Simulation summary

crystal, symmetry, functional, result
tetragonal Bi3O2S3, "I4/mmm, No. 139", PET-OMat-S+D3(BJ) (machine-learned potential), lowest Γ-point phonon frequency excluding acoustic modes (imaginary reported as negative) 12.28 cm^-1
monoclinic Al2GaN2P, "Cm, No. 8", r2SCAN, electron effective mass m* 0.32 m_0